{"formula": "orthorhombic Zn₅Ag₆Sc", "sg": "Cmmm", "xc": "r2SCAN", "ρ × λ (worst axis) [×10⁻¹⁶ Ω m²]": 17.7}
{"formula": "monoclinic MgCa₂Li₄Si₂N₆", "sg": "C2/m", "xc": "r²SCAN + spin-orbit coupling", "spin splitting of the valence band [meV]": 0.00, "valence-band linear Rashba/Dresselhaus spin-splitting coefficient [eV Å]": 0.00, "spin-orbit-induced spin splitting in the conduction band [meV]": 0.00, "spin-splitting parameter α of the conduction band [eV Å]": 0.00}
{"formula": "monoclinic MgCuNaSe₂", "sg": "P2/c", "xc": "r²SCAN shifted to the HSE06 gap", "n(0)": 2.21, "high-frequency dielectric constant": 4.89, "n at 589 nm": 2.33, "static electronic birefringence": 0.045, "double refraction for 589 nm light": 0.052, "Abbe number Vd": 13}
{"formula": "monoclinic CrK₃Br₆", "sg": "P2₁/c", "xc": "r²SCAN+U+rVV10", "electron DOS effective mass [m₀]": 5.1, "electron effective density of states (Nc) at 300 K [cm^-3]": 2.9e+20, "energy separation to the next conduction band of the same spin [eV]": 0.00, "absolute energy difference between the majority- and minority-spin conduction band edges [eV]": 1.55, "hole effective mass mp* [m₀]": 11, "mh* (DOS) [m₀]": 13}
{"formula": "triclinic C₁₅H₁₂N₆O₃Zn", "sg": "P-1", "xc": "r²SCAN+rVV10", "hole mass 5° off [1−10] [m₀]": 1.6, "hole mass 14° off [110] [m₀]": 14, "out-of-plane hole effective mass (⊥ ab) [m₀]": 40}
{"formula": "hexagonal Sn₃Ir₂RhMg₃", "sg": "P-62m", "xc": "r2SCAN", "mean Mg Bader volume [Å3]": 5.7, "mean Rh Bader volume [Å3]": 22.0, "mean Ir Bader volume [Å3]": 29.0, "mean Sn Bader volume [Å3]": 21.4}
{"formula": "tetragonal Ga₆Ag", "sg": "P4/mmm", "xc": "r2SCAN", "C_abs/V of a small sphere in water (400–700 nm) [μm²/μm³]": 4.7, "C_abs/V of a small sphere in water (700–1350 nm) [μm²/μm³]": 1.9}
{"formula": "monoclinic C₇H₇NO₆Zn", "sg": "C2/c", "xc": "r²SCAN+rVV10", "modulus of rigidity (G) [GPa]": 17.6, "Young's modulus [GPa]": 45.2, "Poisson's ratio": 0.28, "crystal density [g/cm3]": 2.21, "bulk modulus [GPa]": 23.5, "universal elastic anisotropy (AU)": 4.9}
{"formula": "orthorhombic AuMn₅Ti₆", "sg": "Immm", "xc": "r²SCAN + spin-orbit coupling", "orbital moment μL of Au for spins parallel to the c axis [μ_B]": 0.027, "Au orbital magnetic moment (spin quantization axis along a) [μ_B]": 0.027}
{"formula": "orthorhombic Zr₃GeO", "sg": "Cmcm", "xc": "r2SCAN", "N_4d(EF) of Zr in states/(eV·Zr atom)": 0.50, "N_4s(EF) of Ge in states/(eV·Ge atom)": 0.006, "N_4p(EF) of Ge in states/(eV·Ge atom)": 0.066, "N_2p(EF) of O in states/(eV·O atom)": 0.061}
{"formula": "Sr2Au3In", "sg": "Fmmm", "xc": "r2SCAN", "N_4d(EF) of Sr in states/(eV·Sr atom)": 0.54, "N_5d(EF) of Au in states/(eV·Au atom)": 0.077, "N_5s(EF) of In in states/(eV·In atom)": 0.060, "N_5p(EF) of In in states/(eV·In atom)": 1.33}
{"formula": "AgVWO6", "sg": "P-31c", "xc": "r2SCAN", "atomic volume [Å³/atom]": 12.1}
{"formula": "orthorhombic BiRhSe₃O₉", "sg": "P2₁2₁2₁", "xc": "r²SCAN shifted to the HSE06 gap + spin-orbit coupling", "direct absorption onset at α = 1 μm⁻¹ [eV]": 3.45, "computed optical absorption onset relative to Eg [eV]": 0.31, "direct absorption onset at α = 10 μm⁻¹ [eV]": 4.05, "α_dir(589 nm) [per μm]": 0.00, "ideal solar cell efficiency η (thickness L = 0.5 μm, direct absorption) [%]": 1.6}
{"formula": "tetragonal Rh₅Fe₄Cr", "sg": "P4/mmm", "xc": "r2SCAN", "interband contribution to ε2 at 3 eV": 23, "interband contribution to ε2 at 5 eV": 7.3}
{"formula": "orthorhombic AgRu₅Y₆", "sg": "Immm", "xc": "r2SCAN", "N(EF) [per eV per atom]": 0.52}
{"formula": "Ti3CoNi2", "sg": "P4/mmm", "xc": "r2SCAN", "colour parameter L*": 72, "a* (CIELAB colour)": -1, "CIELAB b*": -8, "C* (CIELAB color)": 8}
{"formula": "orthorhombic InAuPt₁₄", "sg": "Amm2", "xc": "r2SCAN", "ρ × λ (worst axis) [×10⁻¹⁶ Ω m²]": 16.8}
{"formula": "monoclinic C₂H₁₀Cl₄CuN₂", "sg": "P2₁/c", "xc": "r²SCAN+rVV10", "computed lowest direct bandgap [eV]": 1.11}
{"formula": "monoclinic RuPtO₄", "sg": "P2₁/c", "xc": "r2SCAN", "electric field gradient Vzz at Ru [×10²¹ V/m²]": 12.4, "ηQ(Ru)": 0.58, "Ru quadrupolar coupling constant CQ (absolute value) [MHz]": 138, "Ru NQR frequency ν_NQR (highest line) [MHz]": 39.2}
{"formula": "orthorhombic Y₄CS₃", "sg": "Cmmm", "xc": "r2SCAN", "C_abs/V of a small sphere in water (400–700 nm) [μm²/μm³]": 21, "C_abs/V of a small sphere in water (700–1350 nm) [μm²/μm³]": 21}
{"formula": "triclinic C₂₀H₁₂Br₂N₂", "sg": "P-1", "xc": "r²SCAN+rVV10", "electron DOS effective mass [m₀]": 11, "electron effective density of states (Nc) at 300 K [cm^-3]": 9e+20, "energy of the next conduction band above the lowest one [eV]": 0.04, "hole effective mass mp* [m₀]": 3.5, "mh* (DOS) [m₀]": 3.3, "valence band effective density of states Nv at 300 K [cm^-3]": 1.5e+20}
{"formula": "BaCu2P2Se6", "sg": "P-1", "xc": "HSE06", "computed lowest direct bandgap [eV]": 2.18, "computed Eg^SOC [eV]": 1.99}
{"formula": "MgTi4O8", "sg": "P1", "xc": "r²SCAN+U", "Bader partial charge averaged over Mg sites [e]": 1.74, "Bader partial charge averaged over Ti sites [e]": 2.21, "Bader partial charge averaged over O sites [e]": -1.32}
{"formula": "cubic GaMgYLa", "sg": "F-43m", "xc": "r2SCAN", "K0 [GPa]": 50}